DFT results

[GGA-PBEsol] LaScAuSi2 (I-4m2): density of states within about 0.2 eV of the Fermi level = 0.530 states/eV per atom, shear modulus (Hill average) = 53.19 GPa, Young's modulus (Hill average) = 135.8 GPa, elastic constant C11 = 176.0 GPa, elastic constant C12 = 66.43 GPa, elastic constant C13 = 68.31 GPa